Computed values

1. rhombohedral Pt4Ti3Mg (R-3m, no. 166), fixed MgTi3Co4 cell: DFT-PBEsol calculated energy gap 0.00 eV
2. tetragonal Ta4BaO6 (P4/mmm, no. 123): hybrid DFT (HSE06) calculated energy gap 0.00 eV
3. tetragonal AgPtK5O2 (P4/mmm, no. 123): sX-LDA calculated energy gap 0.72 eV
4. tetragonal Cu2BeGeO4 (I-4, no. 82): hybrid DFT (HSE06) (remark: doubtful) calculated energy gap 1.44 eV
5. hexagonal Zn4Lu3Si2 (P-62m, no. 189): HSEsol+SOC calculated energy gap 0.00 eV
6. cubic SnTi3 (Pm-3m, no. 221): vdW-DF-C09 calculated energy gap 0.00 eV
7. triclinic C7H7NO3S (P-1, no. 2), at 2 GPa: HSE06+D3(BJ) calculated energy gap 2.78 eV
8. WPd2Ag (P4/mmm), at 16 GPa: HSEsol calculated energy gap 0.00 eV